Calculated properties

Crystal & Symmetry & Case & Theory & Remark & Result \\
\hline
BaGa(BO3)F2 & P63/m, no. 176 & Cl substituting for O & r2SCAN with HSE06 band edges & - & transition level above valence band (+1/-1) 5.74 eV; transition level below conduction band (+1/-1) 1.47 eV \\
SrZn2As2 & P-3m1, no. 164 & As interstitial & r2SCAN with HSE06 band edges & further charges may be stable & transition level above valence band (+1/-1) 0.55 eV; transition level below conduction band (+1/-1) 0.59 eV \\
ScRhF6 & R-3, no. 148 & O substituting for F & r2SCAN with HSE06 band edges & - & transition level above valence band (0/-1) 2.69 eV; transition level below conduction band (0/-1) 1.63 eV \\
Bi3In4S10 & P-1, no. 2 & Br substituting for S, site 2i at 0.37 0.52 0.9 & r2SCAN with HSE06 band edges & - & transition level above valence band (+1/-1) 1.36 eV; transition level below conduction band (+1/-1) 0.22 eV \\
olivine-type calcium orthogermanate & - & N substituting for O, site 4c at 0.41 0.25 0.26 & HSE06 hybrid DFT & - & transition level above valence band (+3/+2) 0.74 eV; transition level below conduction band (+3/+2) 4.74 eV; transition level above valence band (+2/0) 1.49 eV; transition level below conduction band (+2/0) 3.99 eV; transition level above valence band (0/-1) 2.83 eV; transition level below conduction band (0/-1) 2.65 eV \\
lutetium aluminum garnet (LuAG) & - & Al interstitial & r2SCAN with HSE06 band edges & further charges may be stable & transition level above valence band (+3/+2) 4.94 eV; transition level below conduction band (+3/+2) 1.70 eV; transition level above valence band (+2/+1) 5.38 eV; transition level below conduction band (+2/+1) 1.26 eV \\
Sr3Al2P4 & C2/c, no. 15 & Al interstitial & r2SCAN with HSE06 band edges & - & transition level above valence band (0/-1) 1.92 eV; transition level below conduction band (0/-1) 0.06 eV \\
hafnon (hafnium silicate) & - & Ti substituting for Hf adjacent to a Si-on-Hf antisite & PBE0 & the host may rearrange around Si_Hf–Ti_Hf(+2) & transition level above valence band (+2/+1) 0.83 eV \\